| Formula | Space group | System | Functional | E_vac − E_VBM [eV] |
|---|---|---|---|---|
| ordered Hf0.75Ti0.25SSe | Pm, no. 6 | freestanding sheet, 1 layer | r2SCAN+rVV10 | 5.99 |